Simulation summary

| Crystal | Symmetry | Case | Method | Remark | Result |
|---|---|---|---|---|---|
| monoclinic hafnium(IV) oxide | P2$_{1}$/c | pair made of Hf-site W and the O vacancy, charge -1, spin 3/2, on the O site with 3 Hf at a mean 2.08 Å, about C1 symmetry, nucleus: O with 1 W at 2.02 Å and 2 Hf at 2.02 to 2.09 Å, 2.02 Å from the atom with the most spin | r2SCAN on HSE06 geometries | - | ¹⁷O quadrupole coupling constant -1.71 MHz; integrated spin magnetization in the atom's Voronoi volume 0.121 electrons |
| monoclinic ZrO2 | P21/c | Ir on Zr's site, charge 0, spin 1/2, about C1 symmetry, nucleus: O with 1 Ir at 1.94 Å and 2 Zr at 2.07 to 2.19 Å, 1.94 Å from the atom with the most spin | r2SCAN on HSE06 geometries | - | ¹⁷O quadrupole coupling constant -5.07 MHz; integrated spin magnetization in the atom's Voronoi volume 0.093 electrons |
| ordered Hf$_{0.5}$Zr$_{0.5}$O$_{2}$ | Pc | pair made of O-site F and O-site N, polar orthorhombic phase, Hf and Zr in alternate (001) planes, charge -1, spin 1/2, on the O site with 1 Hf and 2 Zr at a mean 2.11 Å and the O site with 2 Hf and 2 Zr at a mean 2.19 Å, about C1 symmetry, nucleus: O with 2 Hf at 2.13 to 2.18 Å and 2 Zr at 2.14 to 2.18 Å, 2.18 Å from the atom with the most spin | r2SCAN on HSE06 geometries | - | ¹⁷O quadrupole coupling constant -0.85 MHz; integrated spin magnetization in the atom's Voronoi volume 0.077 electrons |
| alpha-quartz silicon(IV) oxide | P3$_{2}$21 | pair made of Si-site Al and Na in an interstitial position, charge +1, spin 1/2, about C1 symmetry, nucleus: O with 1 Si at 1.68 Å and 1 Al at 1.81 Å, with the most spin | r2SCAN on HSE06 geometries | HSE06, which gave the structure, may spread the hole too far | ¹⁷O quadrupole coupling constant -7.71 MHz; integrated spin magnetization in the atom's Voronoi volume 0.533 electrons |
| α-aluminum(III) oxide | - | pair made of Al-site Ca and Al-site Ge, charge -1, spin 1/2, about C3 symmetry, nucleus: O with 4 Al at 1.82 to 2.00 Å, 4.23 Å from the atom with the most spin, mean of 3 alike | r2SCAN on HSE06 geometries | this charge is never the stable one | ¹⁷O quadrupole coupling constant 2.06 MHz; integrated spin magnetization in the atom's Voronoi volume 0.005 electrons |
| rutile GeO2 | P42/mnm | Sc on Ge's site, charge 0, spin 1/2, about Cs symmetry, nucleus: O with 2 Ge at 1.82 to 1.84 Å and 1 Sc at 2.02 Å, 2.86 Å from the atom with the most spin, mean of 2 alike | DD-PBE0 on HSE06 geometries | the sign means little, as η is near 1 | ¹⁷O quadrupole coupling constant 5.76 MHz |
| monoclinic gallium sesquioxide | - | pair made of Ga-site Be and O-site F, charge +1, spin 1/2, on the Ga site with 4 O at a mean 1.84 Å and the O site with 3 Ga at a mean 1.91 Å, about C1 symmetry, nucleus: O with 1 Be at 1.74 Å and 2 Ga at 1.93 to 2.13 Å, with the most spin | r2SCAN on HSE06 geometries | - | ¹⁷O quadrupole coupling constant -8.28 MHz; integrated spin magnetization in the atom's Voronoi volume 0.663 electrons |